{"formula": "rhombohedral Ta5W2C7", "sg": "#166", "xc": "PET-OMat-S (machine-learned potential)", "G_VRH [GPa]": 167.6, "E_VRH [GPa]": 428.7, "C11 [GPa]": 539.5, "C12 [GPa]": 202.6, "C13 [GPa]": 227.4, "C33 [GPa]": 513.6}